HSE predicts that a neutral selenium vacancy (V_Se) (site 1 of 2) in MgCd7Se3Te5 [Cm] (cell size N_atoms = 32) has a calculated widest gap near the Fermi level of 1.610 eV and a calculated gap between filled and empty levels of 1.610 eV. r2SCAN+rVV10 predicts that the intermetallic Y2IrNi(010) surface [Amm2] (11.6 Å thin film) has a surface energy of 1.7 J/m2.